First-principles data

hybrid DFT (HSE06) run on Tl2GeTeO6 in R3 finished: calculated band gap = 3.92 eV
DFT (r2SCAN) run on hexagonal NbTiS2 in P-6m2, No. 187 finished: calculated band gap = 0.00 eV